Calculated properties

PtCu5Zn6 (Immm), (001) surface, 5.7 Å film by SG4 => work function 4.35 eV
Hf2CrSi2 (No. 127), (1 0 0)-oriented surface, 16.0 Å thick by DFT-LDA => work function 3.78 eV
Ni4CuSe8 (No. 216), (0 0 1)-oriented surface, 4.9 Å thick by vdW-DF3-opt2 => work function 5.45 eV
TaNb2Al (No. 123), (1 1 0)-oriented surface, 4.8 Å thick by r²SCAN+SOC => work function 4.78 eV
TiV5 (No. 65), (1 0 0)-oriented surface, 6.5 Å thick by r²SCAN+D3(BJ)-ATM => work function 4.90 eV
Hf3TaNb2C6 (C2/m), (010) surface, 9.6 Å film by r²SCAN+SOC => work function 3.57 eV
Sc5CO5 (No. 12), (1 0 0)-oriented surface, 9.4 Å thick by AM05 => work function 1.75 eV
MgCuSb (No. 186), (10-10)-oriented surface, 11.2 Å thick by DFT (PBEsol) (remark: doubtful) => work function 4.41 eV
HfZr2NbN4 (R3m), (11-20) surface, 4.8 Å film by TM => work function 3.44 eV
AuInBi (No. 186), (11-20)-oriented surface, 6.7 Å thick by rMS-RPBEl => work function 4.22 eV
TaRh2Al, (110)-oriented film, thickness ≈ 10 Å, Sn substituted for the outermost Al by r2SCAN meta-GGA => work function 4.48 eV
V2RhGa (No. 139), (1 0 0)-oriented surface, 6.2 Å thick by HSEsol => work function 4.61 eV
LaAg2Zn (No. 166), (11-20)-oriented surface, 4.6 Å thick by r2SCAN meta-GGA => work function 3.62 eV
Cr8Co (No. 139), (1 1 0)-oriented surface, 11.9 Å thick by r2SCAN meta-GGA (remark: doubtful) => work function 4.80 eV
PdAuNiSn2 (P3m1), (11-20) surface, 4.4 Å film by r2SCAN meta-GGA => work function 4.65 eV
ZrTiN (No. 59), (0 1 0)-oriented surface, 10.3 Å thick by HSE06 hybrid DFT => work function 3.05 eV
Sc3GaO, (110)-oriented film, ~13 Å thick, indexed on the ordered crystal's axes, outermost Sc replaced by Bi by r2SCAN meta-GGA => work function 4.19 eV
RuCo4Al5 (P4/mmm), (101) surface, 11.2 Å film by r2SCAN meta-GGA (remark: doubtful) => work function 4.05 eV
FePdNi4 (No. 12), (1 1 0)-oriented surface, 9.6 Å thick by HSE06 hybrid DFT (remark: doubtful: the cells may be in different spin or electronic states, so their differences needn't come from the stated change) => work function 4.27 eV
BaCuGa3 (No. 107), (1 0 0)-oriented surface, 4.4 Å thick by HSE06 hybrid DFT => work function 3.25 eV
HfNbSn (I4/mmm), (001) surface, 15.2 Å film by DFT (PBEsol) => work function 3.81 eV
GaO (P41212), (001) surface, 11.2 Å film by WC => work function 5.28 eV
ordered Ta0.875Nb0.125 (No. 139), (1 0 0)-oriented surface, 9.3 Å thick by r2SCAN meta-GGA => work function 4.89 eV
Ni4Au2Sn7 (No. 12), (1 0 0)-oriented surface, 19.7 Å thick by vdW-DF3-opt1 => work function 4.65 eV